Computed values

At the r2SCAN+D3(BJ) level, a neutral Ga vacancy defect (VGa) (site 2 of 2) in Zn3Ga2Ge3N8 in P-4, no. 81 (cell size N_atoms = 32) shows a net spin moment of the cell of 2.979 μB and a largest spin moment on one atom of 0.447 μB.
At the r2SCAN level, a Cu-for-Au substitution (CuAu) (next to 4 Au and 8 Pd) in TiPd4Au3 in C2/m, no. 12 (substituted fraction x = 1/12) shows a lattice constant a of 5.692 Å, a lattice constant b of 5.694 Å, a lattice constant c of 8.247 Å, a mean distance from the doped site to its 12 nearest neighbours of 2.817 Å and a change in volume per atom of -1.008 %.
At the r2SCAN level, CrTi2ZrN4 in R3m, no. 160 shows a lowest optical phonon at the zone centre (negative if imaginary) of 141.2 cm⁻¹.
According to r2SCAN, the ZnGaBi(110) surface in F-43m, no. 216 (4.6 Å thick) has a theoretical band gap of 0.18 eV.
At the vdW-DF level, a sheet of ordered Hf0.6Ti0.4S2 shows an ionization potential of 6.32 eV.
According to HSE06, the NiAlNO(101) surface in P4/nmm, no. 129 (6.3 Å thick) (remark: doubtful) has an electron affinity of 3.79 eV.
According to HSE06, the (100) surface of Pd5Au in Cmmm (7.8 Å film) has a density of states within about 0.2 eV of the Fermi level of 0.915 states/eV per atom.
According to r2SCAN, Ni substituting for Ge in chalcopyrite ZnGeAs2 in I-42d (1 in 8) has a lattice constant a of 5.669 Å, a lattice constant c of 11.04 Å, a mean distance from the doped site to its 4 nearest neighbours of 2.282 Å and a change in volume per atom of -1.542 %.
According to r2SCAN+D3(BJ), a sheet of TaW2S6 in Cm, no. 8 (1L nanosheet) has an energy of formation of -1.00 eV per atom.
According to r2SCAN, a neutral Sb vacancy defect (VSb) in Ba5SbP2 in Fmmm, no. 69 (32-atom supercell, elemental reference states) has a defect formation energy of 3.89 eV.
According to PBEsol, CoAu5InSn in Pm, no. 6 has a net moment of 0.18 μB per atom.
At the PBEsol level, a Ga-for-Al substitution (GaAl) (next to 6 Al, 3 Co, 4 Ir and 1 Rh) in Ir2RhCoAl4 in R-3m, no. 166 (substituted fraction x = 1/16) shows a lattice constant a of 4.174 Å, a lattice constant c of 20.48 Å, a mean distance from the doped site to its 14 nearest neighbours of 2.720 Å and a change in volume per atom of 0.151 %.
According to DSH, Sr substituting for Rb in Rb2PtH6 in Fm-3m (1 in 16) has a net spin moment of the cell of 1 μB and a largest spin moment on one atom of 0.037 μB.
At the r2SCAN level, Nb9Pd25Ge2 in Immm, no. 71 (pair in the middle configuration) shows a shortest distance between the two Ge atoms of 3.922 Å.
According to HSE06, neutral antisite Sn on the Cu sublattice (SnCu) in Cu6SnO8 in Fm-3m, no. 225 (cell size N_atoms = 30) (remark: doubtful: the run may have ended in a false, metastable or unconverged electronic or spin state) has a density of states within about 0.4 eV of the Fermi level of 0.292 states/eV per atom.
According to r2SCAN+D3(BJ), AuAgIn in I4mm, no. 107 has a density of states within about 0.4 eV of the Fermi level of 0.303 states/eV per atom.